Simulation summary

1. (0001)-oriented β-Si3N4 with 6.0 NH2 and 6.0 NH surface species per nm², band of the rock of CH3 bonded to Si (mixed with the antisymmetric Si-C stretch of CH3 bonded to Si; the 2nd highest in wavenumber of 3 such; 2 modes per cell) at the reacting site after the step N-H* + SiMe3Cl → N-SiMe3* + HCl, 1.5 nm² cell: r²SCAN+rVV10 (remark: such values missed their lab check in r2SCAN+rVV10; the product may have lower forms) lower end of the band's harmonic frequency range 748 cm^-1, harmonic vibrational frequency of the band's highest mode 780 cm^-1